Crystal & Symmetry & System & Method & off-diagonal share of the lattice thermal conductivity at 300 K in an MLIP-based BTE calculation [%] & Γ_4ph/Γ_total of heat-carrying modes (300 K, BTE, ML potential) [%] & MFP below which phonons contribute 50% of κ_lat at 300 K (ML potential, BTE) [nm] & κph(300 K) along a from Boltzmann transport with a machine-learned force field [W/mK] & Lattice thermal conductivity along the b axis at 300 K from the Boltzmann transport equation with a machine-learning potential [W/mK] & MLIP-based BTE lattice thermal conductivity along c at 300 K [W/mK] \\
\hline
MnGeB2O6 & P312 & temperature: 300 & Boltzmann equation in PET-OMat, on a structure that the potential relaxed and DFT didn't & 2.90 & 3.6 & 34.0 & 9.67 & 9.67 & 7.37 \\
AlTiSbO6 & P42nm & temperature: 300 & Boltzmann equation in PET-MAD, on a structure that the potential relaxed and DFT didn't & 3.62 & 4.2 & 60.0 & 14.33 & 14.33 & 16.28 \\